DFT results

the first transition state in the aqueous cleavage of the Si-H bond of SiH(GeH3)2-H (a cluster model of SiGe) by HF2⁻ with NH4⁺ (3 further explicit waters, etchant at 1 mol/L, its parts already together, associative path; at this point: Si-F forms and 2 H transfers) was studied in B3LYP-D4/C-PCM, where its Si-H bond distance (bond to the leaving group) equals 1.480 Å, its imaginary frequency (absolute value) equals 144 cm⁻¹, its incipient Si–F bond length equals 2.147 Å and its entering group–reaction centre–leaving group angle equals 81 °. Mo_Ti at an edge ⟨a⟩ dislocation with a prismatic glide plane in Ti [P63/mmc] (Burgers vector 1/3⟨11-20⟩, line along [0001], glide plane (1-100), one defect per 9.2 Å of line) was studied in GGA-PBEsol (remark: the same calculation in r2SCAN missed its lab check in other metals), where its defect–dislocation binding energy, positive for attraction equals 0.80 eV. Within harmonic transition-state theory on RPBE//rev-vdW-DF2, the reaction Ru(acac)3* + O* → Ru(acac)2* + CH3C(O)2CHC(CH3)O* on Ru(10-11) (acac: acetylacetonate) (remark: the saddle is only one stage's, and another may be higher; the barrier may be far too high, as the path may not begin at the reactant's lowest pose; DFT didn't follow the whole path) is found to have a log10 of the reverse rate coefficient in s⁻¹ per surface site at 300 °C, for unit coverages of the reacting species of 3.7. The removal of one surface atom as SiCl3(g) on HCl-covered Si(111)-(2×2) adatom–rest-atom reconstruction (5.9 HCl per nm², starting from the bare surface) (1.53 nm² cell) was studied in r2SCAN+rVV10 (remark: not checked against measurements; a rebuilt layer, which a real surface needn't reach; an upper bound), where its minimum removal energy over the sites sampled, any ligands coming from the surface equals 3.10 eV. Within HSE06 (relaxed in HSE06), the O-site F dopant in a-In2O3 (at an O site originally bonded to In at 2.09 Å, In at 2.14 Å, In at 2.21 Å, In at 2.27 Å) (remark: a learned potential made the glass; not checked against measurements; one site in one model) is found to have a Fermi level, counted upwards from the conduction band minimum, at which the ion takes two electrons and parts into a neutral O vacancy and a distant ion (charge +1) of 0.82 eV. the ligand redistribution Ti(CH3)Cl3(g) + SiH(CH3)3(g) → TiHCl3(g) + Si(CH3)4(g) was studied in ωB97X-D3(BJ), where its length of the new titanium–hydrogen bond in the first reaction product equals 1.65 Å, its Mayer's bond order for the new titanium-hydrogen bond in the first-listed product equals 0.97, its net atomic charge of Ti in the first product by Hirshfeld partitioning equals 0.44 e, its r_Si–C (new bond in product 2) equals 1.88 Å, its Si-C Mayer BO (bond formed, product 2) equals 1.12 and its Si Hirshfeld charge (product 2) equals 0.39 e. the dissociation of adsorbed HCOOH into adsorbed CHOH and O on O-precovered Mo(110) (6.2 O atoms per nm²) (1.12 nm² cell) was studied in RPBE//rev-vdW-DF2 (remark: not checked against measurements), where its energy of reaction with all species adsorbed separately equals -0.75 eV. A complex of N-site S and Al-site Be in wurtzite AlN (charge +1, spin 1/2, about Cs symmetry, nucleus: Al with 4 N at 1.89 to 1.90 Å, 2.85 Å from the atom with the most spin) was studied in HSE (remark: the isotropic part lacks core polarization), where its isotropic component of the aluminum-27 hyperfine interaction equals 6.57 MHz and its ²⁷Al dipolar hyperfine coupling b (A_∥ = a_iso + 2b) equals 0.41 MHz. Within optB88-vdW//rev-vdW-DF2, the reaction Rh(C2H4)2(Cp)* → Rh(C2H4)(Cp)* + C2H4* on Rh(111) precovered with 7.6 CO per nm² (1.57 nm² cell) (remark: the same calculation in rev-vdW-DF2 missed its lab check on clean surfaces' barriers) is found to have a forward barrier E_a,fwd, referenced to the adsorbed reactant of 2.17 eV and an E_TS(covered) − E_TS(clean), both relative to the gas phase of -0.12 eV. An In atom (bonded to 5 O; 3.88 Å from the defect) at interstitial H (charge -1; as H on metal; nearest metals Zn at 1.8 Å, In at 1.9 Å, In at 2.9 Å, In at 3.3 Å and In at 3.4 Å) in a-InGaZnO (In:Ga:Zn = 10:1:1) was studied in LAK on r2SCAN geometries (remark: such values missed their lab check, which had only other elements; a learned potential made the glass; the structure isn't a minimum in HSE06; usually not the lowest form at this charge), where its C_Q(¹¹⁵In) equals 185 MHz. the reaction Ir(EtCp)(cod)* → Ir(cyclo[C(CHCH3)CHCHCHCH])(cod)* + H* on Ir(211) precovered with 7.7 NH per nm² (1.82 nm² cell, cod: 1,5-cyclooctadiene) was studied in rev-vdW-DF2 (remark: this method missed its lab check on clean surfaces' barriers; an adsorbed state may be short-lived), where its forward barrier E_a,fwd, referenced to the adsorbed reactant equals 1.49 eV. Al silicate Al-O scission by HF with H3O⁺ (aqueous, cluster model Al(OH)2(H2O)-OSi(OH)3) (3 further explicit waters, etchant at 1 mol/L, its parts already together, a path on which the metal first binds the new group) was studied in LC-ωPBE-D3(BJ)/SMD//B3LYP-D4 (remark: this method missed its lab check; the metal has fewer neighbors than in many solids, so may react far more easily than its film; the metal may hold too few waters; ωB97M-V's barriers on metals are below measured ones; forms with a further bridge, which can be much lower, were left out), where its Gibbs energy of activation at 25 °C taken as the largest increase from the reactants or any preceding minimum equals 64.9 kJ/mol and its base-10 logarithm of the per-bond Eyring rate in s⁻¹ at 25 °C and a pre-associated etchant concentration of 1 mol L⁻¹ equals 1.4. Within r2SCAN with HSE06 band edges, interstitial Mo in rutile GeO2 (remark: a lower state may be missing; an unsure finite-size correction; such peaks were too low in GaN) is found to have an emission peak energy for radiative hole capture in charge state +2 of 1.18 eV. Within rev-vdW-DF2, the reaction Mo((CH3)3CN)2(N(CH3)2)2* → Mo(CH3C(CH2)(CH3)N)((CH3)3CN)(N(CH3)2)2* + H* on Si-terminated tetragonal MoSi2(112) precovered with 3.6 I per nm² (1.65 nm² cell) (remark: this method missed its lab check on clean surfaces' barriers; the barrier may be too high, as the path starts above the reactants' lowest state; it binds differently on the clean surface) is found to have an E_TS(covered) − E_TS(clean), both relative to the gas phase of 0.55 eV. Nb_5/graphene (lowest heaped or upright form) was studied in r2SCAN+rVV10, where its shortest Nb-Nb internuclear distance in the cluster equals 2.29 Å, its closest contact with a surface C atom equals 2.36 Å, its cluster charge by Bader (QTAIM) partitioning equals 1.56 e, its m_s of the cluster (Hirshfeld, net) equals 0.0 Bohr magnetons and its adhesion energy relative to the free cluster frozen in its supported geometry (positive = bound) equals 3.78 eV. Within GGA-PBEsol, an isolated W adatom on W(110) with 0.25 ML of Au substituted into the surface layer (remark: not checked against measurements; the added element's arrangement is assumed) is found to have an E_d (hopping, easiest direction) of 1.723 eV.